Calculated properties

formula & system & functional & remark & result \\
\hline
perovskite (SrZrO$_{3}$)_8 cell with In occupying 1 and Nb occupying 1 of the Zr positions & lowest arrangement found, stress-free, space group P-1, pseudocubic axes a ≤ b ≤ c, single domain at 0 K and fixed strain & r2SCAN+rVV10 with PBEsol's Born charges and ε∞ & this method missed its lab check & average total (electronic + ionic) dielectric constant 39.6; a-axis static dielectric constant 43.7; static ε$_{r}$ along b 43.5; ε$_{c}$(0) 31.8 \\
monoclinic ZrO$_{2}$ (P21/c) alloyed with Zn and Mo at 6.25% and 6.25% of the metal sites, respectively & stress-free, one quasi-random Zr28Zn2Mo2O64 cell & LDA & - & tr(ε^S)/3 (static, relative) 21.5; ε$_{min}$^S (static, smallest principal value) 17.5; intermediate principal static dielectric constant at constant strain 22.7; largest principal static relative permittivity ε^S 24.3 \\
monoclinic (P21/c) Hf0.5Zr0.5O2 with Se on 1.56% of the anion sites & stress-free, one quasi-random Hf16Zr16O63Se cell & r2SCAN & - & tr(ε^S)/3 (static, relative) 19.9; ε$_{min}$^S (static, smallest principal value) 16.3; intermediate principal static dielectric constant at constant strain 20.7; largest principal static relative permittivity ε^S 22.6 \\
Ga–Sc co-doped polar o-phase Hf$_{0.5}$Zr$_{0.5}$O$_{2}$ (Pca2_1) with Ga on 3.12% and Sc on 3.12% of cation sites, compensated by vacancies on 1.56% of O sites & stress-free, one quasi-random Hf15Zr15GaScO63 cell & LDA & - & tr(ε^S)/3 (static, relative) 23.3; static dielectric tensor component ε$_{11}$ at fixed strain, with 1 along the long axis a 20.4; static dielectric constant along b at fixed strain 24.5; ε$_{cc}$(0) at fixed strain, c being the polar axis 25.0 \\
tetragonal (P42/nmc) Hf0.75Zr0.25O2 with Ti on 6.25% of the cation sites & stress-free, one quasi-random Hf23Zr7Ti2O64 cell & LDA & the same calculation in r2SCAN+rVV10 missed its lab check; the cell is held, and may deform if free; linear only in small fields; the atoms moved further after the cell was relaxed, which leaves some stress & tr(ε^S)/3 (static, relative) 62.0; ε$_{min}$^S (static, smallest principal value) 19.7; intermediate principal static dielectric constant at constant strain 74.9; largest principal static relative permittivity ε^S 91.3 \\
polar o-phase HfO$_{2}$ (Pca21, No. 29) with Se at an anion-site fraction of 1.56% & stress-free, Hf32O63Se cell & PBEsol & - & tr(ε^S)/3 (static, relative) 23.1; static dielectric tensor component ε$_{11}$ at fixed strain, with 1 along the long axis a 20.7; static dielectric constant along b at fixed strain 25.5; ε$_{cc}$(0) at fixed strain, c being the polar axis 23.0 \\
anatase polymorph of TiO$_{2}$ with substitution of 1 Ti by P and 1 O by N in every 16 formula units & lowest arrangement found, stress-free, space group P1, the ideal anatase cell's axes a ≤ b, single domain at 0 K and fixed strain & r2SCAN+rVV10 with PBEsol's Born charges and ε∞ & this method missed its lab check; the cell is polar, so this may be a frozen ferroelectric's response & average total (electronic + ionic) dielectric constant 41.6; a-axis static dielectric constant 48.6; static ε$_{r}$ along b 51.6; ε$_{c}$(0) 24.6 \\
tetragonal (P42/nmc) HfO2 with Y on 12.5% of the cation sites and W on 6.25% of the cation sites & stress-free, one quasi-random Hf26Y4W2O64 cell & HSE06 & the same calculation in r2SCAN+rVV10 missed its lab check; the tetragonal cell is distorted, and is tetragonal only on average & tr(ε^S)/3 (static, relative) 29.0; ε$_{min}$^S (static, smallest principal value) 22.7; intermediate principal static dielectric constant at constant strain 31.9; largest principal static relative permittivity ε^S 32.5 \\
monoclinic Hf$_{0.5}$Zr$_{0.5}$O$_{2}$ (P21/c) alloyed with Y and W at 6.25% and 3.12% of the metal sites, respectively & stress-free, one quasi-random Zr15Hf14Y2WO64 cell & r2SCAN+rVV10 & - & tr(ε^S)/3 (static, relative) 19.2; ε$_{min}$^S (static, smallest principal value) 15.4; intermediate principal static dielectric constant at constant strain 20.1; largest principal static relative permittivity ε^S 21.9 \\
perovskite BaTiO$_{3}$/BaZrO$_{3}$ (110) superlattice & 1 and 1 cation planes in turn, stress-free, space group P4mm, pseudocubic axes a ≤ b, single domain at 0 K and fixed strain & LDA & the same calculation in r2SCAN+rVV10 missed its lab check; the cell is polar, so this may be a frozen ferroelectric's response & average total (electronic + ionic) dielectric constant 50.4; static dielectric constant perpendicular to the layers 61.3; a-axis static dielectric constant 61.3; static ε$_{r}$ along b 61.3; ε$_{c}$(0) 28.6 \\
polar o-Hf$_{0.5}$Zr$_{0.5}$O$_{2}$ co-doped with cation-site Sc (6.25%) and anion-site H (3.12%) & stress-free, one quasi-random Hf15Zr15Sc2O62H2 cell & HSE06 & - & tr(ε^S)/3 (static, relative) 22.2; static dielectric tensor component ε$_{11}$ at fixed strain, with 1 along the long axis a 19.3; static dielectric constant along b at fixed strain 23.4; ε$_{cc}$(0) at fixed strain, c being the polar axis 23.8 \\
polar o-ZrO$_{2}$ co-doped with cation-site Y (6.25%) and anion-site H (3.12%) & stress-free, one quasi-random Zr30Y2O62H2 cell & PBEsol & - & tr(ε^S)/3 (static, relative) 25.9; static dielectric tensor component ε$_{11}$ at fixed strain, with 1 along the long axis a 22.0; static dielectric constant along b at fixed strain 27.8; ε$_{cc}$(0) at fixed strain, c being the polar axis 28.0 \\
Ba-alloyed SrTiO$_{3}$ perovskite with 4 Ba on the Sr sublattice per 8 formula units & one quasi-random cell, (110) film at -2% biaxial strain, space group Ama2, pseudocubic axes a ≤ b, single domain at 0 K and fixed strain & PBEsol & the same calculation in r2SCAN+rVV10 missed its lab check; for one orientation of the dopants; the cell is polar, so this may be a frozen ferroelectric's response; omits the quantum motion that keeps real SrTiO3 non-polar & average total (electronic + ionic) dielectric constant 95.9; static relative permittivity along the film normal 70.2; a-axis static dielectric constant 75.9; static ε$_{r}$ along b 75.9; ε$_{c}$(0) 136 \\
monoclinic Hf$_{0.5}$Zr$_{0.5}$O$_{2}$ (P21/c) alloyed with Ca and Ta at 3.12% and 6.25% of the metal sites, respectively & stress-free, one quasi-random Zr15Hf14Ta2CaO64 cell & PBEsol & - & tr(ε^S)/3 (static, relative) 19.9; ε$_{min}$^S (static, smallest principal value) 16.1; intermediate principal static dielectric constant at constant strain 20.7; largest principal static relative permittivity ε^S 22.8 \\
P42/nmc-phase Hf$_{0.5}$Zr$_{0.5}$O$_{2}$ whose cation sites are 6.25% Y and whose anion sites are 3.12% H & stress-free, one quasi-random Hf15Zr15Y2O62H2 cell & r2SCAN+rVV10 & this method missed its lab check; functionals disagree widely & tr(ε^S)/3 (static, relative) 55.5; ε$_{min}$^S (static, smallest principal value) 19.6; intermediate principal static dielectric constant at constant strain 62.6; largest principal static relative permittivity ε^S 84.4 \\
polar orthorhombic (Pca21) HfO$_{2}$ with Ba on 3.12% of the cation sites and Mo on 3.12% of the cation sites & stress-free, one quasi-random Hf30BaMoO64 cell & PBEsol & - & tr(ε^S)/3 (static, relative) 25.1; static dielectric tensor component ε$_{11}$ at fixed strain, with 1 along the long axis a 22.2; static dielectric constant along b at fixed strain 27.8; ε$_{cc}$(0) at fixed strain, c being the polar axis 25.3 \\
polar orthorhombic (Pca21) HfO$_{2}$ with Y on 6.25% of the cation sites and Mo on 3.12% of the cation sites & stress-free, one quasi-random Hf29Y2MoO64 cell & r2SCAN+rVV10 & - & tr(ε^S)/3 (static, relative) 22.3; static dielectric tensor component ε$_{11}$ at fixed strain, with 1 along the long axis a 19.6; static dielectric constant along b at fixed strain 24.4; ε$_{cc}$(0) at fixed strain, c being the polar axis 23.0 \\
polar orthorhombic (Pca21) Hf0.5Zr0.5O2 with Sr on 6.25% of the cation sites and compensating vacancies on 3.12% of the O sites & (001) film at +2% biaxial strain, one quasi-random Hf15Zr15Sr2O62 cell & LDA & not checked against measurements & tr(ε^S)/3 (static, relative) 25.0; κ along the surface normal of the film (static, fixed strain) 26.1; mean high-frequency relative permittivity 5.19; static dielectric tensor component ε$_{11}$ at fixed strain, with 1 along the long axis a 22.3; static dielectric constant along b at fixed strain 26.6; ε$_{cc}$(0) at fixed strain, c being the polar axis 26.1 \\
perovskite BaZrO$_{3}$ with Ba partly replaced by 1 Bi and 1 K in 8 formula units & lowest arrangement found, stress-free, space group Pm, pseudocubic axes a ≤ b ≤ c, single domain at 0 K and fixed strain & LDA & the same calculation in r2SCAN+rVV10 missed its lab check; the cell is polar, so this may be a frozen ferroelectric's response & average total (electronic + ionic) dielectric constant 41.6; a-axis static dielectric constant 41.8; static ε$_{r}$ along b 43.0; ε$_{c}$(0) 40.0 \\
tetragonal P42/nmc HfO$_{2}$ with Lu substituting 6.25% of the cation sites and charge-compensating vacancies on 1.56% of the O sites & clamped to the polar phase's (111) plane at +2% biaxial strain, in its own lowest orientation, one quasi-random Hf30Lu2O63 cell & r2SCAN & the same calculation in r2SCAN+rVV10 missed its lab check; the tetragonal cell is distorted, and is tetragonal only on average & tr(ε^S)/3 (static, relative) 29.0; zero-frequency out-of-plane permittivity, strain-clamped, with the fourfold axis roughly 55° from the film normal 25.2; ε$_{min}$^S (static, smallest principal value) 19.4; intermediate principal static dielectric constant at constant strain 30.3; largest principal static relative permittivity ε^S 37.4 \\
SrZrO$_{3}$ perovskite (1 Ga replacing Zr, 1 H interstitial, 8-f.u. cell) & lowest arrangement found, stress-free, space group P1, pseudocubic axes a ≤ b ≤ c, single domain at 0 K and fixed strain & LDA & the same calculation in r2SCAN+rVV10 missed its lab check; the cell is polar, so this may be a frozen ferroelectric's response & average total (electronic + ionic) dielectric constant 31.1; a-axis static dielectric constant 28.7; static ε$_{r}$ along b 29.7; ε$_{c}$(0) 34.9 \\
tetragonal (P42/nmc) HfO2 with Si on 6.25% of the cation sites and Sn on 6.25% of the cation sites & stress-free, one quasi-random Hf28Si2Sn2O64 cell & PBEsol & the same calculation in r2SCAN+rVV10 missed its lab check; the tetragonal cell is distorted, and is tetragonal only on average; functionals disagree widely & tr(ε^S)/3 (static, relative) 23.1; ε$_{min}$^S (static, smallest principal value) 16.6; intermediate principal static dielectric constant at constant strain 25.6; largest principal static relative permittivity ε^S 27.0 \\
tetragonal P42/nmc HfO$_{2}$ with Y and V substituting 9.38% and 9.38% of the cations, respectively & stress-free, one quasi-random Hf26Y3V3O64 cell & LDA & the same calculation in r2SCAN+rVV10 missed its lab check; the cell is held, and may deform if free & tr(ε^S)/3 (static, relative) 36.1; ε$_{min}$^S (static, smallest principal value) 24.1; intermediate principal static dielectric constant at constant strain 36.8; largest principal static relative permittivity ε^S 47.4 \\
rocksalt MgO with 1 Mg replaced by Zn in a supercell of 16 formula units & stress-free, space group Im-3m, pseudocubic axes a ≤ b ≤ c, single domain at 0 K and fixed strain & r2SCAN+rVV10 with PBEsol's Born charges and ε∞ & this method missed its lab check; r2SCAN+rVV10 misses the rise in permittivity seen in real (Be,Mg)O films & average total (electronic + ionic) dielectric constant 9.97; a-axis static dielectric constant 9.97; static ε$_{r}$ along b 9.97; ε$_{c}$(0) 9.97 \\